Simulation summary

Task: estimate the DFT (r2SCAN) result for an O atom (neighbours Ga at 1.84 Å (which has 5 O), In at 2.09 Å (5 O), In at 2.13 Å (6 O); 2.51 Å from the defect) at interstitial H (charge -1; as H on metal; nearest metals Ga at 1.8 Å, In at 2.0 Å, Ga at 2.9 Å, In at 2.9 Å and In at 3.0 Å) in glassy InGaZnO$_{4}$ (remark: not checked against measurements; a learned potential made the glass; usually not the lowest form at this charge; without the cell's charged background, about 0.2 eV higher per unit of positive charge; with the core hole its sign may differ).
Answer: initial-state O 1s binding-energy shift (relative to its element's mean in the defect-free film) -0.42 eV and initial-state O 1s binding-energy shift (relative to the same atom without the defect) -0.92 eV